Within PBEsol, the band of the Si-O stretch of OH bonded to Si (mixed with the bend of OH bonded to Si; the lower in wavenumber of 2 such; one mode per cell) at the reacting site after the step O-MoCl4* + BEt3 → O-MoEtCl3* + BEt2Cl (earlier: MoCl5 binds at O-H and loses Cl as HCl) on (101) surface of α-cristobalite SiO₂ with 4.9 Q³ silanols/nm² (computational cell 1.6 nm² in area) (remark: the product may have lower forms) is found to have an avg. bond length (stretching bonds) of 1.639 Å.